According to evGW0@r²SCAN, KTlIn2Cl4 (#10) (on the lattice of RbTlIn2Cl4) has a calculated band gap Eg of 3.77 eV.